Calculated properties

formula; functional; smallest bond length between Sc of the adsorbate and Al of the surface [Å]; smallest bond length between Br of the adsorbate and Sc of the surface [Å]; length of the longest Sc-Br bond within the adsorbed species [Å]; Sc–C bond length in the adsorbate [Å]; maximum C-C bond length within the adsorbate [Å]
Sc(CH3C(CH2)CH3)Br2* on Al–Sc-terminated Al3Sc(111); rev-vdW-DF2; 2.77; 2.80; 2.62; 2.46; 1.50